DFT results

In₂ScYN₄ (P-42m, #111) | hybrid DFT (HSE06) (remark: doubtful: it includes the strain energy of another functional's geometry) | YSc₃N₄–YIn₃N₄ mixing energy (P-43m endmembers as reference): -2.444 meV/atom